Q: What does r²SCAN give for Ni6RhZn2 (space group C2/m)?
A: The saturation magnetization is 0.41 T and the DOS spin polarization at E_F is -49 %.